Calculated properties

With r2SCAN, we obtain for Ag on the Cu site at the (101)[010] symmetric tilt grain boundary in θ-CuAl2 (substituting for Cu 2.0 Å from the boundary plane, one solute atom per 0.92 nm²) (remark: not checked against measurements; a lower structure of the clean boundary exists) a segregation energy from a substitutional site in bulk CuAl2 (negative if bound) of -0.15 eV.